Formula & Symmetry & System & Method & Cell volume per atom [A^3/atom] \\
\hline
PdNi$_3$Ge$_4$ & Pm & -1.5% uniaxial deformation along [001] & GGA-PBEsol & 13.8 \\
BaMnO$_2$S & P4/mmm & - & GGA-PBEsol & 15.0 \\
Mg2Co3Cu3C2 & P-4m2 & at 2.5 GPa & GGA-PBEsol & 10.9 \\
NaTi$_2$CAs & P4mm & -3.6% uniaxial deformation along [100] & MACE-MPA-0 (machine-learned potential) & 19.7 \\